monoclinic In₄AlP₂As₃ [Cm], (010) slab, d_slab = 8.4 Å / rMS-RPBEl / calculated E_gap: 1.43 eV